Computed values

the reaction Ti(N(CH3)2)* → Ti(CH3NCH2)* + H* on Al-terminated γ-TiAl(110)
functional: harmonic transition-state theory on rev-vdW-DF2
remark: this method missed its lab check on barriers; the barrier may be too low, as DFT didn't follow the whole path
200 °C forward rate constant, log10(k/s⁻¹): 8.2
300 °C forward rate constant, log10(k/s⁻¹): 9.0
400 °C forward rate constant, log10(k/s⁻¹): 9.5
log10(k_rev/s⁻¹) at 300 °C, per site at unit coverages: 5.1

LaCu2 (space group P6/mmm)
functional: LAK
remark: not checked against measurements
A_FS (sum of spin-up and spin-down): 26.8 Å⁻²
v_F (Fermi-surface average): 6.40 ×10⁵ m/s
g(E_F), electronic density of states per atom at the Fermi level: 0.562 states/(eV atom)

gas-phase reaction BH2Ph → BH2 + Ph
functional: PBE0-D3(BJ)
remark: not checked against measurements
bond dissociation enthalpy, ΔH_298: 495.2 kJ/mol
reaction entropy change at 298 K, 1 bar: 169 J/(mol K)

Ge–Ge bond oxidation in Ge(OH)3-GeH3 (a germanium cluster model) by H2O2 in aqueous solution, explicit solvation by 3 extra waters, 1 molar etchant, oxidation in more than one elementary step
functional: ωB97M-V/C-PCM//B3LYP-D4
remark: this method missed its lab check; in ωB97M-V/SMD it lies below a neighboring minimum, so is no barrier from that side
first transition-state Gibbs energy referenced to infinitely separated reactants (germanium–oxygen bond formation and 2 hydrogen transfers, 25 °C): 80.6 kJ/mol

first intermediate in the aqueous cleavage of the Ge-Si bond of Ge(SiH3)(OH)2-SiH3 (a cluster model of SiGe) by water, 3 further explicit waters, in pure water, associative path; at this point: adduct
functional: B3LYP-D4/C-PCM
Ge(central)–Si(leaving) bond length: 2.398 Å

non-crystalline In–Ga–Zn oxide with [In]:[Ga]:[Zn] = 1:1:2, Zn atom (bonded to 4 O; 2.75 Å from the defect) at interstitial H (charge +1; as a hydroxyl; nearest metals In at 2.5 Å, Zn at 2.5 Å, In at 2.7 Å, In at 2.7 Å and Zn at 2.7 Å)
functional: LAK on r²SCAN geometries
remark: such values missed their lab check; a learned potential made the glass
C_Q(⁶⁷Zn): -22.5 MHz

the reaction Si2H6* + F* → SiH3SiH2* + HF* on Si-terminated IrSi(011) (axes b < a < c)
functional: rev-vdW-DF2
remark: not checked against measurements; an adsorbate has partly split
reaction energy for separately adsorbed reactants and products: -0.39 eV

bare germanium (100) with p(2×2) dimer buckling, recoil ejection of Ge from the surface, kick 25° from the outward normal at a random open azimuth to the Ge atom, which has 3 Ge-Ge bonds to the surface and is outermost, 1.28 nm² cell at 0 K, one trajectory after a recoil of 6.147 eV
functional: r²SCAN molecular dynamics
Ge height change z(14.36 fs) − z(0): 0.51 Å
Ge height change z(32.57 fs) − z(0): 1.07 Å
Ge height change z(52.31 fs) − z(0): 1.54 Å
Ge height change z(81.89 fs) − z(0): 2.05 Å
Ge height change z(118.94 fs) − z(0): 2.53 Å
Ge height change z(172.85 fs) − z(0): 3.01 Å

the reaction Rh(cyclo[CCHCHCHCH])(C2H4)2* → Rh(C2H4)2* + cyclo[CCHCHCHCH]* on Rh(211)
functional: harmonic transition-state theory on optB88-vdW//rev-vdW-DF2
remark: the same calculation in rev-vdW-DF2 missed its lab check on barriers; a pose with a barely broken bond is lower; no saddle, and the path may rise further
log10(k_rev/s⁻¹) at 300 °C, per site at unit coverages: 5.7

hydroxylated (0001) surface of wurtzite-type ZnO, bearing 5.6 bridging OH groups per square nanometre, reaction O-H* + In(NMe2)3 → O-In(NMe2)2* + HNMe2 (first ligand exchange), in-plane supercell area 1.08 nm²
functional: RPBE//r²SCAN+rVV10
remark: r2SCAN+rVV10 missed its lab check on barriers; the polar slab has an unscreened field
E_a from the adsorbed state: -0.25 eV
transition-state energy relative to the separated reactants: -0.64 eV
E_b,rev referenced to the adsorbed products: 0.48 eV
maximum uphill energy along the full pathway through desorption, from any state to any later one: 0.00 eV

organosilicate glass (SiCOH) with CH3/Si = 2/3 (Si27C18O45H54 model), reaction Si-O + H2 → Si-H + H-O of one molecule with one Si-O bond, at one 1.63 Å bond selected for a low product energy, attacked Si coordinated by 3 O and 1 C, leaving O by 2 Si, Si–O–Si angle 140°
functional: r²SCAN on r²SCAN+rVV10 geometries
remark: the same calculation in r2SCAN+rVV10 missed its lab check on reaction energies; the glass is a bond-switching model
reaction energy relative to the gas-phase molecule and the pristine glass (negative = exothermic): 0.93 eV

gaseous GaHMe, name: hydrido(methyl)gallium
functional: binary-encounter-Bethe (BEB) theory on Hartree-Fock orbitals with an ωB97M-V threshold
remark: not checked against measurements
total electron-impact ionization cross section Q_ion(50 eV): 6.70 Å²
total electron-impact ionization cross section Q_ion(70 eV): 6.90 Å²
total electron-impact ionization cross section Q_ion(100 eV): 6.59 Å²
total electron-impact ionization cross section Q_ion(200 eV): 5.21 Å²
total electron-impact ionization cross section Q_ion(500 eV): 3.18 Å²
total electron-impact ionization cross section Q_ion(1000 eV): 2.00 Å²

amorphous In-Ga-Zn oxide (In:Ga:Zn = 10:1:1), O atom (bonded to 2 In, 1 Ga and 1 Zn at 1.82 to 2.17 Å), defect-free, quenched sample 1
functional: LAK on r²SCAN geometries
remark: such values missed their lab check; a learned potential made the glass
¹⁷O quadrupolar coupling constant C_Q: -2.00 MHz

isolated neutral Sn–Sn atom pair, lowest-energy electronic state found
functional: scalar-relativistic r²SCAN
energy gap between the two lowest electronic configurations found at 0.9 Å: 0.32 eV
energy gap between the two lowest electronic configurations found at 2 Å: 0.21 eV
energy gap between the two lowest electronic configurations found at 2.2 Å: 0.40 eV
energy gap between the two lowest electronic configurations found at 2.4 Å: 0.28 eV

gaseous V(SH)2⁺, triplet, cation of: bis(sulfanyl)vanadium
functional: B2GP-PLYP-D3(BJ)//ωB97X-D3(BJ)
remark: spin-contaminated
electronic spin-state splitting E_quintet − E_triplet: 0.64 eV

trigonal Ti6O (space group P-31c)
functional: RPBE//rev-vdW-DF2
remark: not checked against measurements
harmonic formation free energy at 200 °C relative to solid Ti and gaseous O2 at 1 bar: -0.675 eV atom⁻¹
harmonic formation free energy at 300 °C relative to solid Ti and gaseous O2 at 1 bar: -0.658 eV atom⁻¹
harmonic formation free energy at 400 °C relative to solid Ti and gaseous O2 at 1 bar: -0.642 eV atom⁻¹

gaseous MoOBr2
functional: ωB97X-D3(BJ)
μ_tot: 0.15 D

chlorine atom adsorbed on the (100) surface of iridium, chlorine in the energetically favored site, area density 1.7 nm⁻²
functional: r²SCAN+rVV10 on rescaled rev-vdW-DF2 geometries
remark: the same calculation in rev-vdW-DF2 missed its lab check on pure metals; the real surface reconstructs, unlike this one
adsorption energy (Cl taken from gaseous HCl minus ½ H2, negative if exothermic): -1.36 eV

(001)-oriented SrMoO3/P4mm-KNbO3/SrMoO3 heterostructure with SrO-terminated electrodes under short-circuit boundary conditions, 17 cation planes thick, ending in NbO2, cubic perovskite SrMoO3 strained to fit the film, abrupt single-domain model, at the interface that the polarization points away from
functional: r²SCAN+rVV10
remark: not checked against measurements
2D density of Nb(film)···Sr(electrode) close contacts: 25.4 per nm²
minimum Nb(film)–Sr(electrode) interatomic distance d_min: 3.47 Å
mean interfacial bond length between film Nb and electrode Sr: 3.47 Å
2D density of K(film)···Sr(electrode) close contacts: 6.3 per nm²
minimum K(film)–Sr(electrode) interatomic distance d_min: 4.04 Å
mean interfacial bond length between film K and electrode Sr: 4.04 Å

tetragonal Sc3MgRu2 (space group P4/mmm)
functional: RPBE
remark: not checked against measurements
dimensionless electron–phonon coupling λ_el-ph: 0.232
transport electron-phonon coupling constant λ_tr along a: 0.225
λ_tr,c: 0.223
logarithmically averaged phonon energy ħω_log: 17.7 meV

gaseous [Mo(NMe2)5]2
functional: r²SCAN-D4//PBE0-D3(BJ)
remark: a ground state's spin is unsure
relative energy of the broken-symmetry singlet (triplet = 0): 0.0 kJ/mol

one Ti atom on free-standing graphene with a six-atom hole (one ring) whose 6 rim atoms each carry one H
functional: HSE06+rVV10 on r²SCAN+rVV10 geometries
remark: not checked against measurements
ΔE‡ for passage through the sheet, relative to the landing site: 1.27 eV

gas-phase dissociative electron attachment e⁻ + SnMe3(OPh) → SnMe3 + OPh⁻
functional: PBE0-D3(BJ)//ωB97X-D3(BJ)
remark: not checked against measurements
thermodynamic threshold (T = 0 K): 0.66 eV

interstitial H at the metastable form of the coincidence interface of tetragonal MoSi2(110) with O-terminated α-quartz SiO2(0001), one solute atom per 1.59 nm², with SiO2 strained 4.4% and 4% to fit a 9:7 surface-cell match at 19° rotation
functional: DFT (r2SCAN)
remark: not checked against measurements; an idealized interface, with no sites tried inside the SiO2; the partner has distorted; the clean interface may be only metastable; the host has moments that may be an artifact
most negative segregation energy from an interstitial site in bulk MoSi2 (negative if segregation is favoured): -1.92 eV